Simulation summary

With r²SCAN + T-matrix and Boltzmann transport, we obtain for a substitutional P impurity at the O site in wurtzite beryllium oxide (neutral defect, S = 1/2, concentration 1 × 10²⁰ cm⁻³, directionally averaged) (remark: this method missed its lab check; leaves out scattering by the defect's spin or reorientation; the change in the bonds probably reaches beyond the atoms calculated) a κ$_{lat}$ at 300 K with boundary scattering (L = 20 nm) of 38.5 W/m·K, a κ$_{lat}$ at 300 K with boundary scattering (L = 100 nm) of 73.1 W/m·K and a κ$_{lat}$ at 300 K with boundary scattering (L = 1000 nm) of 105 W/m·K. With PBEsol (partly with r²SCAN force constants) + T-matrix and Boltzmann transport, we obtain for Ba on Si's site in 3C-SiC in F-43m (charge +2, 4 unpaired electrons, no free-carrier scattering) (remark: the same calculation in r2SCAN missed its lab check on dopants that give free carriers; the defect's scattering is probably a little low; leaves out scattering by the defect's spin or reorientation; may not be converged in the phonon mesh) a κ$_{L}$ at 300 K with 1 × 10¹⁷ defects/cm³ of 479 W/m·K, a lattice thermal conductivity at 300 K for a defect concentration of 1 × 10¹⁸ cm⁻³ of 458 W/m·K, a lattice thermal conductivity κ$_{l}$ (300 K, 1e19 defects/cm³) of 357 W/m·K and a lattice thermal conductivity at 300 K for a defect concentration of 1 × 10²⁰ cm⁻³ of 153 W/m·K. Calculations on a substitutional H impurity at the O site in cubic indium oxide (N$_{defect}$ = 1e20 cm^-3, charge state +1, free-carrier scattering omitted) with PBEsol (partly with r²SCAN force constants) + T-matrix and Boltzmann transport (remark: the same calculation in r2SCAN missed its lab check on dopants that give free carriers; the defect's scattering is probably a little low; rough, as an atom is too loosely held to be harmonic) yield a κ$_{lat}$ at 300 K with boundary scattering (L = 20 nm) of 3.22 W/m·K, a κ$_{lat}$ at 300 K with boundary scattering (L = 100 nm) of 4.92 W/m·K and a κ$_{lat}$ at 300 K with boundary scattering (L = 1000 nm) of 7.79 W/m·K. Calculations on a substitutional Mo impurity at the Ga site in zinc-blende gallium phosphide in F-43m, no. 216 (N$_{defect}$ = 1e20 cm^-3, charge state -1, free-carrier scattering omitted) with r²SCAN + T-matrix and Boltzmann transport (remark: this method missed its lab check on dopants that give free carriers) yield a lattice thermal conductivity at 300 K with defect scattering from the mass difference only of 81.6 W/m·K. Calculations on interstitial Fe in monoclinic HfO2 in P21/c (charge +3, 3 unpaired electrons, no free-carrier scattering, 1e20 defects/cm³, averaged over directions) with r²SCAN + T-matrix and Boltzmann transport (remark: this method missed its lab check on dopants that give free carriers; the defect's scattering is probably a little low; leaves out scattering by the defect's spin or reorientation; the host's anharmonic force constants fit less well than usual) yield a phonon thermal conductivity at 300 K including only the defect's force-constant perturbation and not its mass of 10.3 W/m·K. Calculations on Sb on Al's site in wurtzite AlN in P63mc (charge -2, no free-carrier scattering, 1e20 defects/cm³, averaged over directions) with HSE06 (partly with r²SCAN force constants) + T-matrix and Boltzmann transport (remark: the same calculation in r2SCAN missed its lab check on dopants that give free carriers; the defect's scattering is probably a little low; from a small supercell, whose images affect the defect strongly) yield a κ$_{lat}$ at 300 K with boundary scattering (L = 20 nm) of 23.5 W/m·K, a κ$_{lat}$ at 300 K with boundary scattering (L = 100 nm) of 40.4 W/m·K and a κ$_{lat}$ at 300 K with boundary scattering (L = 1000 nm) of 54.0 W/m·K. With r²SCAN + T-matrix and Boltzmann transport, we obtain for a substitutional Cl impurity at the As site in cubic gallium arsenide (N$_{defect}$ = 1e20 cm^-3, charge state +2, free-carrier scattering omitted) (remark: this method missed its lab check on dopants that give free carriers; the defect's scattering is probably a little low; rough, as a distortion around the defect is nearly unstable) a lattice thermal conductivity at 300 K with defect scattering from force-constant changes only of 20.9 W/m·K. With HSE06 (partly with r²SCAN force constants) + T-matrix and Boltzmann transport, we obtain for a substitutional Y impurity at the Si site in β-silicon nitride (-1 charge state, 1 × 10²⁰ defects per cm³, excluding scattering by free carriers, isotropic average) (remark: the same calculation in r2SCAN missed its lab check on dopants that give free carriers; the defect's scattering is probably a little low; this method makes the pure crystal's conductivity far too high) a κ$_{lat}$ at 300 K with boundary scattering (L = 20 nm) of 15.7 W/m·K, a κ$_{lat}$ at 300 K with boundary scattering (L = 100 nm) of 25.8 W/m·K and a κ$_{lat}$ at 300 K with boundary scattering (L = 1000 nm) of 35.9 W/m·K. With PBEsol (partly with r²SCAN force constants) + T-matrix and Boltzmann transport, we obtain for a substitutional vanadium impurity at the Al site in alpha-alumina in R-3c, no. 167 (charge state -1, 3 unpaired electrons, free-carrier scattering neglected, directionally averaged) (remark: the same calculation in r2SCAN missed its lab check on dopants that give free carriers; the defect's scattering is probably a little low; leaves out scattering by the defect's spin or reorientation) a κ$_{L}$ at 300 K with 1 × 10¹⁷ defects/cm³ of 36.5 W/m·K, a lattice thermal conductivity at 300 K for a defect concentration of 1 × 10¹⁸ cm⁻³ of 36.4 W/m·K, a lattice thermal conductivity κ$_{l}$ (300 K, 1e19 defects/cm³) of 35.9 W/m·K, a lattice thermal conductivity at 300 K for a defect concentration of 1 × 10²⁰ cm⁻³ of 32.0 W/m·K and a 300 K lattice thermal conductivity at a defect density of 1E21 cm-3 of 20.4 W/m·K. With PBEsol (partly with r²SCAN force constants) + T-matrix and Boltzmann transport, we obtain for As at a substitutional site in diamond cubic silicon (charge state +1, free-carrier scattering neglected) (remark: the same calculation in r2SCAN missed its lab check on dopants that give free carriers) a κ$_{L}$ at 300 K with 1 × 10¹⁷ defects/cm³ of 131 W/m·K, a lattice thermal conductivity at 300 K for a defect concentration of 1 × 10¹⁸ cm⁻³ of 130 W/m·K, a lattice thermal conductivity κ$_{l}$ (300 K, 1e19 defects/cm³) of 120 W/m·K, a lattice thermal conductivity at 300 K for a defect concentration of 1 × 10²⁰ cm⁻³ of 85.1 W/m·K and a 300 K lattice thermal conductivity at a defect density of 1E21 cm-3 of 38.1 W/m·K. Calculations on a substitutional Ta impurity at the Ga site in β-gallium oxide (Ga_oct site, charge state +2, n$_{def}$ = 1 × 10²⁰ cm⁻³, scattering by free carriers not included, isotropic average) with PBEsol (partly with r²SCAN force constants) + T-matrix and Boltzmann transport (remark: the same calculation in r2SCAN missed its lab check on dopants that give free carriers; the defect's scattering is probably a little low) yield a lattice thermal conductivity at 300 K with defect scattering from force-constant changes only of 14.2 W/m·K. Calculations on a substitutional In impurity at the Zn site in zincite (zinc oxide) (+1 charge state, 1 × 10²⁰ defects per cm³, excluding scattering by free carriers, isotropic average) with r²SCAN + T-matrix and Boltzmann transport (remark: this method missed its lab check on dopants that give free carriers; the defect's scattering is probably a little low) yield a lattice thermal conductivity at 300 K with defect scattering from force-constant changes only of 42.4 W/m·K.